First-principles data

We ran transition-state theory on RPBE on an isolated Ru adatom at the A step of stepped Ni(111) (square microfacet) (remark: the same calculation in r2SCAN+rVV10 missed its lab check on barriers; only a scale, as the barrier is under 3 kT) and found that its k_terrace per path for hopping (T = 25 °C) is 1.6e+11 s⁻¹, its k_terrace per path for hopping (T = 100 °C) is 2.7e+11 s⁻¹, its k_terrace per path for hopping (T = 250 °C) is 4.8e+11 s⁻¹ and its k_terrace per path for hopping (T = 400 °C) is 6.7e+11 s⁻¹. We ran B3LYP-D4/C-PCM on the aqueous cleavage of the Si-Si bond of Si(OSiH3)(SiH3)(OH)-SiH3 (a cluster model of silicon with oxygen) by water (microsolvated by 3 additional waters, in pure water, associative channel) (remark: this method missed its lab check) and found that its ΔG(lower → upper point) at T = 25 °C using the barrier-determining pair from ωB97M-V is 101.1 kJ/mol. We ran PBEsol on HSE06 geometries on a Hf self-interstitial (Hfᵢ) in m-hafnium dioxide (charge +3, spin 1/2, about C1 symmetry, nucleus: Hf with 7 O at 2.00 to 2.24 Å, 2.92 Å from the atom with the most spin) (remark: hardly checked against measurements for such a metal; the orbital term is left out, and may be large; the isotropic part lacks core polarization) and found that its isotropic component of the ¹⁷⁷Hf hyperfine tensor is -3.10 MHz and its ¹⁷⁷Hf anisotropic hyperfine parameter b (A∥ = a + 2b) is 1.58 MHz. When Pd on Si's site paired with one Si vacancy in PdSi (Pnma) is calculated with r2SCAN + transition-state theory with r2SCAN vibrations (remark: this method missed its lab check on diffusion in compounds; a lower path may exist), the log₁₀ of the defect's own diffusivity parallel to c (cm²/s, not multiplied by defect concentration) at 300 °C is -11.2. When the reaction CO₂* → CO* + O* on Ru/Si-terminated CsCl-type RuSi(110) is calculated with RPBE//rev-vdW-DF2, the intrinsic activation energy of the surface step, from the adsorbed reactant is 0.81 eV and the apparent activation barrier, referenced to the gas-phase reactant is 0.89 eV. When a surface Ni atom (bonded to 4 Si, and to Ga of the adsorbate; 0.1 Å below the adsorbate-free surface's top heavy atom) beside reacted GaMe3 (split into CH3Ga (on Ni and Si) and 2 × CH3 (on Si)) on bare NiSi(010), in the setting Pnma, whose b is the shortest axis (coverage 0.89 per nm²) is calculated with RPBE ΔSCF on r2SCAN+rVV10 geometries (remark: its lab check passed, but had no case like this; the thin slab distorts; the surface is metastable, as it has a lower form; other products may be lower), the Ni 2p3/2 BE shift from the substrate signal is -0.54 eV. When the reaction C3H7Cl2Si* + H* → C3H8 + Cl2Si* at a full inhibitor layer of trichloro(propyl)silane (bound by Si(nPr)Cl3 + H* → SiC3H7Cl2* + HCl; 2.7 per nm²) on amorphous Al₂O₃ surface with an OH density of 7.2 nm⁻² (1.11 nm² supercell) is calculated with transition-state theory on r2SCAN+rVV10 (remark: this method missed its lab check on layers' densities and losses; a lower path may exist; one patch of a glass that a learned potential made; the loss may only thin the layer; the saddle may be that of another motion; the slab has a lower form; with estimated vibrations), the log10 of the net rate per site in s⁻¹ at 150 °C, ignoring competing reactions is -14.9, the log10 of the net rate per site in s⁻¹ at 250 °C, ignoring competing reactions is -9.7, the log10 of the net rate per site in s⁻¹ at 350 °C, ignoring competing reactions is -6.1 and the log10 of the net rate per site in s⁻¹ at 450 °C, ignoring competing reactions is -3.5. When Si on Hf's site in HfZrO4 (Pc) (polar orthorhombic phase, Hf and Zr in alternate (001) planes, charge -1, spin 1/2, about C1 symmetry, nucleus: O with 1 Si at 1.69 Å and 2 Zr at 2.09 to 2.27 Å, 1.69 Å from the atom with the most spin) is calculated with r2SCAN on HSE06 geometries (remark: in a test radical the isotropic part was over 25% off the all-electron value), the ¹⁷O A_iso is -36.1 MHz and the ¹⁷O axial hyperfine parameter b with A∥ = a + 2b is -6.28 MHz. When the gas-phase electron-impact dissociative ionization Al(CF₃)₃ + e⁻ → CF₃⁺ + Al(CF₃)₂ + 2e⁻ is calculated with ωB97M-V//ωB97X-D3(BJ) (remark: not checked against measurements), the reaction threshold energy from thermochemistry at 0 K is 12.22 eV. When Ga-site La (La_{Ga}) in ZnInGaO₄ (IGZO) (R3m) (ordered model, charge q = 0) is calculated with r2SCAN + T-matrix (remark: not checked against measurements; the real, disordered material conducts heat much less well), the phonon frequency at the scattering resonance is 1.9 THz. When Hf-doped InGaZnO₄ (R3m, 11.1% of Zn sites substituted, 1.4×10²¹ cm⁻³) (periodically doped crystal, Ga and Zn segregated by layer, neutral dopants, cell held at the pristine r2SCAN size and shape, no spin-orbit interaction) is calculated with r2SCAN meta-GGA (remark: the same calculation in HSE06 missed its lab check), the computed electron-induced band gap change in the pristine host (jellium model, equal carrier density) is -0.001 eV, the increase in the optical gap ΔEg,opt (undoped host, equal electron density in jellium) is 1.893 eV, the optical effective mass for the same electron doping modelled by a uniform neutralising background instead of dopants is 0.633 m0 and the bare plasma energy of the jellium-doped host at the same electron density is 2.44 eV. We ran HSE06 hybrid DFT on interstitial oxygen in amorphous Ga₂O₃ (at a site where it relaxes in charge state 0 to a peroxide ion, with O–Ga bonds of 1.97 and 1.98 Å on one O and 1.94 and 1.95 Å on the other) (remark: a learned potential made the glass; not checked against measurements, and a related check on crystals missed; a single hole may be bound too weakly; one site in one model) and found that its correlation energy U including structural relaxation is -0.59 eV. We ran optB88-vdW//rev-vdW-DF2 on the reaction Rh(Me-amd)(CO)2(g) + 3 SiH2Cl2(g) → RhSi(s) + 2 SiHCl3(g) + CH3NCCH2(g) + HCN(g) + 2 CO(g) + 7/2 H2(g) (Me-amd: N,N'-dimethylacetamidinate) (remark: this method missed its lab check, putting depositions too far uphill) and found that its reaction energy (electronic) is 2.85 eV, its Gibbs reaction energy at 200 °C, all gases at 1 bar each is -1.17 eV, its Gibbs reaction energy at 300 °C, all gases at 1 bar each is -1.88 eV and its Gibbs reaction energy at 400 °C, all gases at 1 bar each is -2.58 eV. When OsO₄ + CO → OsO₃ + CO₂ (O transfer, gas phase) is calculated with transition-state theory with Eckart tunneling on PW6B95-D3(BJ)//ωB97X-D3(BJ) (remark: the same calculation in ωB97M-V missed its lab check on rates; spin-contaminated), the log10 rate constant (cm3 molecule-1 s-1, 100 °C, high-P limit) is -33.4, the log10 rate constant (cm3 molecule-1 s-1, 200 °C, high-P limit) is -29.0, the log10 rate constant (cm3 molecule-1 s-1, 300 °C, high-P limit) is -26.0 and the log10 rate constant (cm3 molecule-1 s-1, 400 °C, high-P limit) is -23.9. When an interstitial F atom (Fᵢ) in GaN (gallium(III) nitride) (q = -1, w/o free-carrier scattering, directional avg.) is calculated with r2SCAN + T-matrix and Boltzmann transport (remark: this method missed its lab check on dopants that give free carriers; the defect's scattering is probably a little low), the kL (300 K, defect conc. 1e17 cm⁻³) is 240 W/(m·K), the kL (300 K, defect conc. 1e18 cm⁻³) is 239 W/(m·K), the κL at 300 K with 1 × 10¹⁹ defects/cm³ is 227 W/(m·K), the lattice thermal conductivity (LTC) with 1 × 10^20 defects/cm^3 at T = 300 K is 163 W/(m·K) and the κ_lat(300 K) at a defect concentration of 1×10²¹ cm⁻³ is 67.2 W/(m·K). When the initial uptake of tricarbonyl(2,3-dimethylbutadiene)ruthenium after the inhibitor butanal (100 Pa; a layer with a one-molecule gap in each cell wherever it stays) on bare Ru(0001) versus amorphous Si3N4 with 4.3 NH2 and 4.3 NH per nm² (precursor at 10 Pa) is calculated with transition-state theory on r2SCAN+rVV10 (no better than guessing on published processes) (remark: this method missed its lab check on sticking probabilities; first steps on ideal surfaces, not a film's selectivity; one patch of a glass that a learned potential made; the slab has a lower form; this approach missed its lab check on selectivity; uptake on Ru(0001) may be too high), the log10(R_Ru(0001)/R_Si₃N₄) for uptake at 150 °C is 17.0, the log10(R_Ru(0001)/R_Si₃N₄) for uptake at 250 °C is 14.6 and the log10(R_Ru(0001)/R_Si₃N₄) for uptake at 350 °C is 12.9.